Within binary-encounter-Bethe (BEB) theory on Hartree-Fock orbitals with an ωB97M-V threshold, gaseous HfF4(PMe3) (name: tetrafluoro(trimethylphosphine)hafnium) (remark: not checked against measurements; Hartree-Fock's electronic state may differ from DFT's) is found to have a Maxwellian-averaged ionization rate coefficient at an electron temperature of 2 eV of 1.7e-16 m³/s, a Maxwellian-averaged ionization rate coefficient at an electron temperature of 3 eV of 1.7e-15 m³/s, a Maxwellian-averaged ionization rate coefficient at an electron temperature of 5 eV of 1.4e-14 m³/s and a Maxwellian-averaged ionization rate coefficient at an electron temperature of 10 eV of 9.1e-14 m³/s. Within binary-encounter-Bethe (BEB) theory on Hartree-Fock orbitals with an ωB97M-V threshold, gaseous TaCl4(NC4H8) (name: tetrachloro(pyrrolidino)tantalum) (remark: not checked against measurements; Hartree-Fock's electronic state may differ from DFT's) is found to have a Maxwellian-averaged ionization rate coefficient at an electron temperature of 2 eV of 4.1e-16 m³/s, a Maxwellian-averaged ionization rate coefficient at an electron temperature of 3 eV of 4e-15 m³/s, a Maxwellian-averaged ionization rate coefficient at an electron temperature of 5 eV of 3e-14 m³/s and a Maxwellian-averaged ionization rate coefficient at an electron temperature of 10 eV of 1.7e-13 m³/s. gaseous InMe2(NMe3) (name: dimethyl(trimethylamine)indium) was studied in binary-encounter-Bethe (BEB) theory on Hartree-Fock orbitals with an ωB97M-V threshold (remark: not checked against measurements), where its Maxwellian-averaged ionization rate coefficient at an electron temperature of 2 eV equals 1.7e-15 m³/s, its Maxwellian-averaged ionization rate coefficient at an electron temperature of 3 eV equals 7.8e-15 m³/s, its Maxwellian-averaged ionization rate coefficient at an electron temperature of 5 eV equals 3.5e-14 m³/s and its Maxwellian-averaged ionization rate coefficient at an electron temperature of 10 eV equals 1.5e-13 m³/s. gaseous Ti(NEt2)2 (name: bis(diethylamido)titanium) was studied in binary-encounter-Bethe (BEB) theory on Hartree-Fock orbitals with an ωB97M-V threshold (remark: not checked against measurements; Hartree-Fock's electronic state may differ from DFT's), where its Maxwellian-averaged ionization rate coefficient at an electron temperature of 2 eV equals 1.6e-15 m³/s, its Maxwellian-averaged ionization rate coefficient at an electron temperature of 3 eV equals 8.3e-15 m³/s, its Maxwellian-averaged ionization rate coefficient at an electron temperature of 5 eV equals 4.4e-14 m³/s and its Maxwellian-averaged ionization rate coefficient at an electron temperature of 10 eV equals 2.1e-13 m³/s. Within binary-encounter-Bethe (BEB) theory on Hartree-Fock orbitals with an ωB97M-V threshold, gaseous RhCp(N2) (name: (cyclopentadienyl)(dinitrogen)rhodium) (remark: not checked against measurements; Hartree-Fock's electronic state may differ from DFT's; a ground state's spin is unsure) is found to have a Maxwellian-averaged ionization rate coefficient at an electron temperature of 2 eV of 1.3e-15 m³/s, a Maxwellian-averaged ionization rate coefficient at an electron temperature of 3 eV of 6.7e-15 m³/s, a Maxwellian-averaged ionization rate coefficient at an electron temperature of 5 eV of 3.2e-14 m³/s and a Maxwellian-averaged ionization rate coefficient at an electron temperature of 10 eV of 1.4e-13 m³/s. Within binary-encounter-Bethe (BEB) theory on Hartree-Fock orbitals with an ωB97M-V threshold, gaseous P(NH2)3 (name: triaminophosphine) (remark: not checked against measurements) is found to have a Maxwellian-averaged ionization rate coefficient at an electron temperature of 2 eV of 4.6e-16 m³/s, a Maxwellian-averaged ionization rate coefficient at an electron temperature of 3 eV of 3e-15 m³/s, a Maxwellian-averaged ionization rate coefficient at an electron temperature of 5 eV of 1.7e-14 m³/s and a Maxwellian-averaged ionization rate coefficient at an electron temperature of 10 eV of 7.8e-14 m³/s. Within binary-encounter-Bethe (BEB) theory on Hartree-Fock orbitals with an ωB97M-V threshold, gaseous As(iPr)Cl2 (name: dichloro(isopropyl)arsine) (remark: not checked against measurements) is found to have a Maxwellian-averaged ionization rate coefficient at an electron temperature of 2 eV of 3.5e-16 m³/s, a Maxwellian-averaged ionization rate coefficient at an electron temperature of 3 eV of 3.1e-15 m³/s, a Maxwellian-averaged ionization rate coefficient at an electron temperature of 5 eV of 2.2e-14 m³/s and a Maxwellian-averaged ionization rate coefficient at an electron temperature of 10 eV of 1.2e-13 m³/s. Within binary-encounter-Bethe (BEB) theory on Hartree-Fock orbitals with an ωB97M-V threshold, gaseous Se(SiMe3)Cl (name: chloro(trimethylsilyl)selenium) (remark: not checked against measurements) is found to have a Maxwellian-averaged ionization rate coefficient at an electron temperature of 2 eV of 6e-16 m³/s, a Maxwellian-averaged ionization rate coefficient at an electron temperature of 3 eV of 4.4e-15 m³/s, a Maxwellian-averaged ionization rate coefficient at an electron temperature of 5 eV of 2.7e-14 m³/s and a Maxwellian-averaged ionization rate coefficient at an electron temperature of 10 eV of 1.4e-13 m³/s.